Calculated properties

crystal	symmetry	system	theory	remark	result
a-InGaZnO4 obtained at a quenching rate of 270 K ps⁻¹	-	Zn atom (bonded to 4 O at 1.92 to 2.12 Å), defect-free, quenched sample 5	r2SCAN meta-GGA	such values missed their lab check; a learned potential made the glass	quadrupole coupling C_Q of ⁶⁷Zn 25.0 MHz; field-gradient asymmetry η 0.55
Mg,Mo-codoped polar orthorhombic ZrO2 (Pca2₁) with 3.12% Mg and 3.12% Mo on the cation sites	-	stress-free, one quasi-random Zr30MgMoO64 cell	DFT-LDA	-	mean static permittivity (at fixed strain) 25.7; static permittivity along the long axis a (at fixed strain) 22.2; static permittivity along b (at fixed strain) 27.6; static permittivity along the polar axis c (at fixed strain) 27.3
gaseous Ti(SH)3	-	name: tris(sulfanyl)titanium	ωB97M-V//ωB97X-D3(BJ)	not checked against measurements	vertical electron affinity 1.47 eV; adiabatic electron affinity 1.96 eV; anion vertical detachment energy 2.29 eV
gas-phase DEA reaction CH2(SiH3)2 + e⁻ → SiH3CHSiH3⁻ + H	-	parent molecule: 1,3-disilapropane	ωB97M-V//ωB97X-D3(BJ)	not checked against measurements	thermochemical threshold energy at 0 K 2.35 eV
the reaction Ru(acac)3(g) + 3 CH3OH(g) → Ru(s) + 15/2 CH3CHO(g) + 3/2 CH2CO(g)	-	acac: acetylacetonate	ωB97M-V with measured sublimation enthalpies	this method missed its lab check	reaction enthalpy at 298 K 3.31 eV
amorphous SiO2 surface with Si-CH3 species at an areal density of 4.1 nm⁻²	-	surface O atom (bonded to Si, and to Al of the adsorbate; 0.4 Å below the adsorbate-free surface's top heavy atom) beside reacted AlMe3 (split into C2H6Al (on O) and CH3 (on Si)), coverage 0.69 per nm²	r²SCAN+rVV10	one small patch, and a learned potential made the glass; other products may be lower	bond length O-Si 1.61 Å; bond length O-Al (to the adsorbate) 1.71 Å
gaseous CoCp⁻	-	quartet, anion of: (cyclopentadienyl)cobalt	r²SCAN-D4//ωB97X-D3(BJ)	the doublet is spin-contaminated, so the true gap may differ much; a structure keeps a stray imaginary mode	electronic energy of the doublet relative to the quartet 0.35 eV
substitutional Ag on the Al site at the Σ5 (210)[001] symmetric tilt grain boundary in L1₂-ordered Al3Sc	-	one solute atom per 1.12 nm²	RPBE	not checked against measurements	Rice-Wang change in the work of separation per solute atom (negative if embrittling) (solute at its most stable site on either fracture surface) 0.23 eV
wurtzite AlN with Ca on 25% of the cation sites and Ta on 12.5% of the cation sites	-	stress-free, one quasi-random Al30Ca12Ta6N48 cell	HSE06 hybrid DFT	the same calculation in r2SCAN+rVV10 missed its lab check	electromechanical coupling kt² 17.9 %
bare Mo(110) slab	-	MoCl5 adsorbed on a full inhibitor layer of butylphosphonic acid (bound by BuPO3H2 → PC4H10O3* + ½ H2; 5.9 per nm²), less one molecule per cell,, 1.54 nm² cell, gas at 10 Pa	transition-state theory on optB88-vdW//r²SCAN+rVV10	not checked against measurements; each molecule is taken to wait as the bound ion; the adsorbed precursor is ionized, so this holds only at about one per cell; the reference layer relaxed to a lower form; with estimated vibrations	log10 of the equilibrium fractional coverage by the intact molecule, ignoring reactions (400 °C) 0.0
gas-phase reaction Al(CH3)F2 → Al(CH3)F + F	-	-	a collision-limit estimate on r²SCAN-D4//PBE0-D3(BJ) with Lindemann falloff	not checked against measurements	log10 of an upper bound on the rate constant in s⁻¹ (300 °C, in 100 Pa of N2) -41.7
bare W(110) slab	-	reaction AlCl3 → AlCl2* + Cl*, 1.13 nm² cell	r²SCAN+rVV10	not checked against measurements	reaction energy (from the separated reactants to the adsorbed products, with the surface annealed) -3.17 eV
Σ3 [1-10] (77-5)/(-1 -1 11) ATGB in rocksalt MgO	-	-	DFT (PBEsol)	not checked against measurements; a lower structure may exist	work of separation 1.68 J/m²
In-Ga-Zn oxide (amorphous, 1:1:4 metal atomic ratio)	-	O atom (bonded to 1 In and 3 Zn; 3.72 Å from the defect) at an O vacancy (charge +2; the missing O was bonded to 1 Ga and 3 Zn; nearest metals Zn at 1.8 Å, Zn at 2.3 Å, Zn at 2.3 Å, Ga at 2.3 Å and Ga at 3.2 Å)	HSE06 on r²SCAN geometries	such values missed their lab check; a learned potential made the glass; includes a lasting rearrangement of the glass	quadrupole coupling C_Q of ¹⁷O 4.32 MHz
Rh3Te8	R-3	r2SCAN structure	LAK + Boltzmann transport with a constant mean free path	the same calculation in r2SCAN missed its lab check; without dispersion, so weakly bound layers or chains may lie too far apart; so anisotropic that a polycrystal's value can lie far from the mean	apparent carrier density from the size of the mean Hall coefficient at 295 K 0.365 ×10²² cm⁻³; Hall mobility at 295 K per nm of mean free path 4.36 cm²/(V s)
hexagonal GaN	-	Ge atom occupying a Ga lattice site paired with a F atom occupying a N lattice site (Ge_Ga–F_N), charge +1, atom: N with 3 Ga at 1.94 to 1.97 Å and 1 Ge at 1.98 Å, 2.0 Å from the defect	PBEsol ΔSCF on r²SCAN geometries	such values missed their lab check	core-level N 1s binding-energy shift (relative to the perfect crystal) 0.35 eV